{"compound": "OH-terminated α-quartz SiO2(0001) (9.7 geminal OH per nm²) after uptake of 0.7 HCl per nm²", "system": "1.44 nm² cell", "method": "r2SCAN+rVV10", "remark": "from a provisional projection", "mean ICOHP per H–Cl bond, added H with 1 Cl neighbours [eV]": -7.37, "mean H-Cl bond order (ICOBI) for added H bonded to 1 Cl": 0.79}